{"formula": "dissociative (e,2e) ionization of gas-phase Pt(CO)2(PH3) to PH3⁺ and neutral Pt(CO)2", "xc": "B2GP-PLYP-D3(BJ)//ωB97X-D3(BJ)", "remark": "not checked against measurements", "thermochemical threshold energy at 0 K [eV]": 10.67}
{"formula": "amorphous 5:1:3 indium-gallium-zinc oxide", "case": "O atom (bonded to 1 In, 1 Ga and 2 Zn; to 1 Ga and 2 Zn without the defect; 2.88 Å from the defect) at an O vacancy holding two H (charge 0; as two H on metals; the missing O was bonded to 2 In and 1 Zn; nearest metals In at 2.1 Å, In at 2.1 Å, Zn at 2.2 Å, In at 3.2 Å and Zn at 3.2 Å)", "xc": "HSE06 on r2SCAN geometries", "remark": "such values missed their lab check; a learned potential made the glass; the sign means little, as η is near 1", "quadrupole coupling C_Q of ¹⁷O [MHz]": 2.65}
{"formula": "cyclo[C(CHCH2)CHCHCHCHCH](ads) + O(ads) → cyclo[C(CHCH)CHCHCHCHCH](ads) + OH(ads) on Mo(321)", "xc": "harmonic transition-state theory on rev-vdW-DF2", "remark": "this method missed its lab check on barriers", "log10 of the forward rate constant in s⁻¹ (200 °C, per site at unit coverages)": -0.9, "log10 of the forward rate constant in s⁻¹ (300 °C, per site at unit coverages)": 1.6, "log10 of the forward rate constant in s⁻¹ (400 °C, per site at unit coverages)": 3.3, "log10 of the backward rate constant in s⁻¹ (300 °C, per site at unit coverages)": 5.4}
{"formula": "Ir on Ti's site in amorphous Ti35Al15N50", "case": "mean over sites", "xc": "RPBE on r2SCAN geometries", "remark": "not checked against measurements; a learned potential made the glass", "substitution energy (against bulk Ir and bulk Ti) [eV]": 3.28}
{"formula": "gas-phase dissociative electron attachment e⁻ + BMe2(NSi2H6) → BMe(NSi2H6)⁻ (rearranged) + CH3", "xc": "B2GP-PLYP-D3(BJ)//ωB97X-D3(BJ)", "remark": "not checked against measurements", "thermochemical threshold energy at 0 K [eV]": 2.26}
{"formula": "hexagonal TlMo3Te3", "sg": "No. 176", "case": "at the r2SCAN equilibrium geometry", "xc": "r2SCAN meta-GGA", "remark": "without dispersion, so weakly bound layers or chains may lie too far apart; its Fermi surface is small, so slight doping could change this greatly", "product ρλ of resistivity and mean free path (constant mean free path, along a) [×10⁻¹⁶ Ω m²]": 6260, "product ρλ of resistivity and mean free path (constant mean free path, along c) [×10⁻¹⁶ Ω m²]": 53.0, "product ρλ of resistivity and mean free path (constant mean free path, from the conductivity's mean over directions) [×10⁻¹⁶ Ω m²]": 156}
{"formula": "rutile TiO2 with 1 Ga for Ti and 1 V for Ti in 8 formula units", "case": "lowest arrangement found, stress-free, space group P1, the ideal rutile cell's axes a ≤ b", "xc": "r2SCAN+rVV10", "remark": "this method missed its lab check; the cell is polar, so this may be a frozen ferroelectric's response; undoped rutile TiO2 comes out much too soft", "soft-mode frequency along a [cm-1]": 89, "soft-mode frequency along b [cm-1]": 89, "soft-mode frequency along c [cm-1]": 200, "soft-mode share of the ionic permittivity along a": 0.10, "soft-mode share of the ionic permittivity along b": 0.24, "soft-mode share of the ionic permittivity along c": 0.45}
{"formula": "amorphous InGaZnO4", "case": "O atom (bonded to 3 In at 2.08 to 2.13 Å), defect-free, quenched sample 6", "xc": "HSE06 on r2SCAN geometries", "remark": "such values missed their lab check; a learned potential made the glass", "quadrupole coupling C_Q of ¹⁷O [MHz]": 5.47}
{"formula": "Si (Fd-3m) with As on 1.56% of the Si sites (7.7×10²⁰ cm⁻³)", "case": "periodic array of neutral dopants, at the undoped r2SCAN lattice, no spin-orbit coupling", "xc": "r2SCAN meta-GGA", "remark": "the same calculation in HSE06 missed its lab check", "Fermi level above the valence band edge [eV]": 0.990, "optical effective mass of the electrons [m_e]": 0.370, "unscreened plasma energy [eV]": 1.70}
{"formula": "orthorhombic Hf0.5Zr0.5O2 (Pbcn, nonpolar) doped with 3.12 cation% Ga and 1.56 anion% F", "case": "zero pressure, one Zr16Hf15GaO63F SQS", "xc": "DFT (PBEsol)", "remark": "not checked against measurements", "energy relative to the polar Pca21 phase [meV per formula unit]": 77.1}
{"formula": "hexagonal ZrB2", "sg": "No. 191", "case": "AlB2 structure, sheared on the (0001) plane in the [1-100] direction, all other stresses zero", "xc": "r2SCAN meta-GGA", "lowest phonon frequency (over a small supercell's wavevectors without the translations, negative if imaginary, at 14% shear strain) [THz]": 4.04, "lowest phonon frequency (over a small supercell's wavevectors without the translations, negative if imaginary, at 21% shear strain) [THz]": 2.28}
{"formula": "adsorbed CH3NH on Cu(111)", "xc": "rev-vdW-DF2", "shortest bond from adsorbate N to surface Cu [Å]": 1.99, "C-H bond length within the adsorbate [Å]": 1.10, "C-N bond length within the adsorbate [Å]": 1.48, "N-H bond length within the adsorbate [Å]": 1.02}
{"formula": "pair of neutral Rb and Pd atoms in vacuum", "case": "energies in the center-of-mass system, collision at zero impact parameter, lowest state found", "xc": "scalar-relativistic r2SCAN", "remark": "not checked against measurements", "distance of closest approach (at 1000 eV) [Å]": 0.665, "distance of closest approach (at 3000 eV) [Å]": 0.4715}
{"formula": "complex formation equilibrium NH2OH + [Pd(NH2OH)(H2O)3]²⁺ ⇌ [Pd(NH2OH)2(H2O)2]²⁺ + H2O in aqueous medium", "case": "ligand, in any protonation state: hydroxylamine", "xc": "r2SCAN-D4/SMD//B3LYP-D4 with 12 explicit outer waters", "remark": "the same calculation in ωB97M-V/SMD missed its lab check; the method's mean absolute error on like measurements is 1.9 log units; a structure keeps a stray imaginary mode", "log10 of the binding constant at 25 °C": 11.0}
{"formula": "C/MoSi2(110) (atomic adlayer, tetragonal substrate, Mo/Si termination)", "case": "simulation cell of 1.25 nm² in the surface plane", "xc": "rev-vdW-DF2", "remark": "the surface itself rearranges; at best metastable in rev-vdW-DF2; may be far too high, as forms that rebuild the surface were set aside", "work function (9.6 per nm²) [eV]": 5.36, "mean Bader charge per adsorbate (9.6 per nm²) [e]": -2.04}
{"formula": "Σ43 (335)[1-10] symmetric tilt grain boundary in fcc Ag", "xc": "RPBE", "remark": "the same calculation in r2SCAN missed its lab check; a lower structure may exist; may depend on the cell's size", "grain boundary energy [J/m²]": 0.307}
{"formula": "gas-phase reaction Si(NMe2)3(NEt2) → Si(NMe2)3 + NEt2", "xc": "PBE0-D3(BJ)", "remark": "not checked against measurements", "bond dissociation enthalpy at 298 K [kJ/mol]": 385.6, "reaction entropy at 298 K and 1 bar [J/(mol K)]": 228}
{"formula": "a-HfO2", "case": "reaction Hf-O + H2 → Hf-H + H-O of one molecule with one Hf-O bond, at one 1.91 Å bond picked for a low product, with the attacked Hf bonded to 6 O, and the leaving O to 2 Hf at an angle of 140° to the bond, at the transition state", "xc": "r2SCAN+rVV10", "remark": "a learned potential made the glass; other bonds change too; the attacked bond doesn't fully break", "Bader charge of the attacked Hf [e]": 2.64, "Bader charge of the leaving O [e]": -1.20, "Bader charge of the molecule's attacking H [e]": -0.46, "Bader charge of the transferred H [e]": 0.40}
{"formula": "N_O in amorphous In-Zn oxide (In:Zn = 1:1)", "case": "O site, first coordination shell in the undefected structure: 2 Zn (1.86, 1.88 Å) + 1 In (2.07 Å)", "xc": "HISS", "remark": "a learned potential made the glass; not checked against measurements, and a related check on crystals missed; one site in one model", "reaction energy of filling the O vacancy (negative if favourable) (from ½N2, charge 0 when empty and -1 when filled, Fermi level at the conduction band minimum) [eV]": 0.50, "reaction energy of filling the O vacancy (negative if favourable) (from ½N2, charge +2 when empty and -1 when filled, Fermi level at the conduction band minimum) [eV]": -1.21}
{"formula": "OH_Te defect in free-standing single-layer 2H-MoTe2", "xc": "r2SCAN+rVV10", "most stable charge with Fermi level in mid gap [e]": 1}
{"formula": "diamond cubic Si", "sg": "Fd-3m", "case": "Ni on Si's site, net spin 1 μB at charge -1 and 2 μB at charge -2", "xc": "r2SCAN meta-GGA", "remark": "the spin is unsure; one charge would lose its carrier to a band", "mass-weighted displacement ΔQ between the charge states (-1/-2) [amu^½ Å]": 1.41, "largest displacement of an atom between the charge states (-1/-2) [Å]": 0.08}
{"formula": "wurtzite GaN", "sg": "P63mc", "case": "B on Ga's site, in its lowest form at each charge", "xc": "HSE06 hybrid DFT", "remark": "not checked against measurements", "change in formation energy at a hydrostatic volume change of +1.5% (charge +1, Fermi level at the valence band top) [meV]": 116, "change in formation energy at +1% strain under uniaxial stress along [100] (charge +1, Fermi level at the valence band top) [meV]": 108}
{"formula": "pair of neutral S and Ge atoms in vacuum", "case": "energies in the center-of-mass system, collision at zero impact parameter, lowest state found", "xc": "scalar-relativistic ωB97M-V", "remark": "not checked against measurements", "distance of closest approach (at 1 eV) [Å]": 1.537, "distance of closest approach (at 3 eV) [Å]": 1.492, "distance of closest approach (at 10 eV) [Å]": 1.381, "distance of closest approach (at 30 eV) [Å]": 1.206, "distance of closest approach (at 100 eV) [Å]": 0.943, "distance of closest approach (at 300 eV) [Å]": 0.711}
{"formula": "nickel-containing Σ = 7 (321)[-111] symmetrical tilt boundary in body-centred cubic W", "case": "1.06 solute atoms/nm²", "xc": "DFT (PBEsol)", "remark": "the same calculation in r2SCAN missed its lab check", "segregation energy from its most stable site in bulk W (negative if bound) (most stable site) [eV]": -1.36}
{"formula": "individual Ag atom on a free-standing 1H-WSe2 membrane with a defect cut from its upper face by removing one W and three Se atoms bonded to it", "case": "adsorption site on approach from below", "xc": "r2SCAN+rVV10", "remark": "this method missed its lab check", "height above the sheet's mid-plane [Å]": -2.10}
{"formula": "orthorhombic CaIrIn4", "sg": "No. 51", "case": "r2SCAN-optimized geometry with lattice parameters b < c < a", "xc": "LAK", "mean Fermi velocity [×10⁵ m/s]": 7.77}
{"formula": "loss of one Cl atom from adsorbed Al(CH3)ClF to the surface, forming Al(CH3)F* and Cl*, on Al-terminated RuAl(100)", "xc": "rev-vdW-DF2", "Al-Cl distance in the transition state (breaking bond) [Å]": 3.80, "magnitude of the transition state's imaginary frequency (rigid slab) [cm-1]": 17, "net Bader charge on the adsorbate in the transition state [e]": -0.52, "zero-point correction to the forward barrier [eV]": -0.02}
{"formula": "vacancy-compensated Ca-doped Pca2₁ Hf0.5Zr0.5O2, Ca on 3.12% of cation sites and vacancies on 1.56% of O sites", "case": "film constrained in plane to the (001) net of the polar phase, biaxially strained by -1%, own lowest-energy orientation, alloy modeled by one Zr16Hf15CaO63 SQS", "xc": "HSE06 on r2SCAN+rVV10 geometries", "remark": "not checked against measurements", "highest filled level relative to the polar Pca21 film's (aligned at the anions) [eV]": 0.00, "lowest empty level relative to the polar Pca21 film's (aligned at the anions) [eV]": 0.00}
{"formula": "β-Si3N4 (0001) facet functionalized with NH2 at 6.0/nm² and NH at 6.0/nm²", "case": "surface N atom (bonded to 2 Si, and to Mg of the adsorbate; 1.5 Å below the adsorbate-free surface's top heavy atom) beside the adsorbed product of the step N-H* + MgCp2 → N-Mg(C5H5)* + CpH, 0.67 nm⁻² coverage", "xc": "r2SCAN ΔSCF on r2SCAN+rVV10 geometries", "remark": "its lab check passed, but had no case like this; the product may have lower forms", "core-level N 1s binding energy (from the vacuum level of the adsorbate-free surface, calibrated to one measured line) [eV]": 399.21, "core-level N 1s binding-energy shift (relative to the substrate's own line) [eV]": -1.21, "initial-state part of the N 1s shift (relative to the substrate's own line) [eV]": -1.28, "final-state (screening) part of the N 1s shift (relative to the substrate's own line) [eV]": 0.07}
{"formula": "cubic Al2Sc", "sg": "No. 227", "case": "hop of a host Al atom into an adjacent Al vacancy, hop length 2.67 Å, hop vector (0, 0.25, 0.25) in units of the lattice vectors a, b, c", "xc": "RPBE + a wind-force scattering model", "remark": "the same calculation in r2SCAN missed its lab check; its sign is often wrong in transition metals", "electron-wind coefficient K, the wind's effective charge times the resistivity (negative if pushed along the electron flow) (current along the jump) [μΩ cm]": -179}
{"formula": "N_O in amorphous In-Ga oxide (In:Ga = 3:1)", "case": "first shell of the O site before the defect is introduced: Ga at 1.91 Å, In at 2.20, 2.21 and 2.33 Å", "xc": "HSE06 (relaxed in HSE06)", "remark": "a learned potential made the glass; not checked against measurements, and a related check on crystals missed; one site in one model", "transition level below conduction band (+1/0) [eV]": 0.06, "transition level below conduction band (0/-1) [eV]": 1.32, "transition level above valence band (+1/-1) [eV]": 1.70, "transition level above valence band (+1/0) [eV]": 2.33, "transition level above valence band (0/-1) [eV]": 1.07}
{"formula": "gaseous NEtMe", "case": "name: ethylmethylaminyl radical", "xc": "binary-encounter-Bethe (BEB) theory on Hartree-Fock orbitals with an ωB97M-V threshold", "peak total electron-impact ionization cross section [Å²]": 9.95}